| Formula | Space group | Case | Functional | Remark | Result | lab value |
|---|---|---|---|---|---|---|
| Sn<sub>5</sub>PbBa<sub>4</sub>O<sub>15</sub> | P4/mmm | - | LDA | - | enthalpy of formation -2.37 eV atom⁻¹ | - |
| AlGa<sub>2</sub>PAs<sub>2</sub> | Imm2 | uniaxial [001] strain of +2.4% | r2SCAN | - | calculated band-gap energy 1.47 eV | - |
| face-centered cubic gold | - | - | LDA | - | N(E) within ~0.2 eV of E<sub>F</sub> 0.280 states/eV per atom; Fermi-surface average of v<sub>F</sub> 13.46 10⁵ m/s; VRH shear modulus G 25.05 GPa; VRH-averaged elastic modulus E 72.07 GPa; single-crystal elastic constant C11 213.4 GPa; single-crystal elastic constant C12 186.0 GPa | shear modulus = 28.5 GPa (polycrystal, hard drawn), Young's modulus = 79 GPa (annealed), C11 = 186 GPa (single crystal, 298 K, adiabatic), C12 = 159 GPa (fcc) |
| Ga<sub>3</sub>P<sub>2</sub>As | Cc | ε<sub>biax</sub> = -1% in the (001) plane | GLLB-SC | doubtful | effective mass of electrons 0.28 m_0 | - |